First-principles data

At the r²SCAN level, the (110) surface plane of InMgRh2 (space group Fm-3m) (thickness t = 8.9 Å) shows a surface energy γ of 1.7 J m⁻².